DFT results

crystal, case, theory, remark, energy of mixing from PdPtSe2S2 and PdPtTe2S2 as such sheets [meV/atom]
PdPtTeSeS2, sheet, DFT (PBEsol), doubtful, -5.401